DFT results

Crystal  Symmetry  Case  Theory  Remark  Result  experiment
Ni  I4/mmm  -  PBE  doubtful  mass density 8.997 g/cc; ⟨d_NN⟩ 2.482 Å; ⟨d_NN⟩ (Ni site, 12-fold coordination) 2.484 Å  Ni (Fm-3m): density 8.9 g/cm³ (fibre)
strontium gallium aluminum arsenide SrGaAl2As  P3m1  -  PBEsol  -  N(E) within ~0.2 eV of E_F 0.269 states/eV per atom  -
AsF5  I4/m  at p = 1 GPa  PBE+D3(BJ)  -  relative volume variation -6.633 %  -
Zn4SSeTe2  Amm2  -  PBEsol  -  volume 24.2 Å³/atom  -
InBPSb  R3m  at p = 1.5 GPa  PW91  -  theoretical band gap E_g 0.45 eV  -
Co2RhNiP2  P-62m  at 10 GPa  r²SCAN  doubtful  N(E) within ~0.4 eV of E_F 0.617 states/eV per atom; spin polarisation near the Fermi level -63.81 %  -
PbSiSb2  R3m  -  rev-vdW-DF2  -  N(E) within ~0.2 eV of E_F 0.299 states/eV per atom; average Fermi velocity 5.108 10⁵ m/s  -
MgZn7O8  R3m  -  rigid-ion Morse (force field)  -  volume 11.7 Å³/atom  -
lithium copper hydride LiCuH2  P4/mmm  -  vdW-DF  -  lowest q = 0 optical phonon frequency ν_opt (minus sign if imaginary) -638.7 cm-1  -
α-Zn3P2  P42/nmc  +1.6% uniaxial strain along [100]  PBE  doubtful: the gap is so narrow that the bands may be inverted  m_h* (harmonic average over directions) 0.194 m0  -
Mg2Cu3O5  R3m  -  MACE-MPA-0 (machine-learned potential)  -  lowest q = 0 optical phonon frequency ν_opt (minus sign if imaginary) 38.90 cm-1  -
zincblende GaBi  F-43m  at p = 4 GPa  PBE  without LO-TO splitting  highest phonon wavenumber at q = 0 (without LO–TO splitting) 192 cm-1  -